Calculated properties

- MnGeS4 (C2/m): PBEsol+DMFT maximum dynamically screened moment of a d shell in the paramagnetic state 3.198 Bohr magnetons, largest instantaneous d-shell moment m_inst 3.432 Bohr magnetons